First-principles data

r²SCAN predicts that CePm2Sm3N6 (C2/m) has a net magnetic moment excluding the Pm and Sm 4f moments of 0.00 μB per formula unit.